Calculated properties

Within RPBE, trigonal AlInN2 (P3m1) (remark: doubtful: the cell and its end members may not have kept one structure) is found to have an enthalpy of mixing ΔH_mix from the P63mc end members AlN and InN of 127.0 meV/atom.